First-principles data

Calculations on lead titanium oxide (PbTiO3) (P4mm, #99) with DFT (PBEsol) yield a ΔE relative to Pm-3m of -14.04 meV/atom.
Calculations on L12 ZrIr3 (biaxially strained by +1% in the (001) plane, cell otherwise fixed) with DFT (PBE) yield a N(E) within ~0.2 eV of EF of 0.734 states/eV per atom, an average vF of 4.857 10⁵ m/s, an elastic strain energy of 5.701 meV/atom and a ⟨σ∥⟩ (tension positive) of 5.739 GPa.
Calculations on WMoO6 (Fm-3m) (+3% biaxial strain in the (001) plane) with DFT (PBEsol) yield a ρ of 5.409 g/cm^3, a mean nearest-neighbour (NN) spacing of 1.893 Å, a distance from oxygen to the closest atom in its first coordination shell of 1.839 Å, a distance from oxygen to the furthest atom in its first coordination sphere of 1.981 Å and an out-of-plane strain normal to (001) of -0.359 %.
Calculations on half-Heusler DyPdBi with DFT (PBEsol) (remark: not the ground state) yield a total magnetic moment per atom of 1.59 μB/atom.
With DFT-LDA, we obtain for LaScAl2O6 (R32, #155) a lowest zone-center optical phonon frequency (negative if imaginary) of -208.3 1/cm, a one-third of the trace of the high-frequency dielectric tensor of 4.719, a static refractive index n(0) averaged over directions of 2.172 and a signed birefringence (nε − nω) of -0.042.
With DFT (PBE), we obtain for HfVO4 (Cmmm) (+1.5% uniaxial strain along [001]) a calculated bandgap energy of 0.00 eV.
With DFT (PBE), we obtain for SnTiO3 (Imma, #74) (remark: doubtful) an electron effective mass of 0.88 m0.
With MACE-MPA-0 (machine-learned potential), we obtain for La3Al3N2O6 (Cm, #8) an E_f of -2.70 eV atom⁻¹.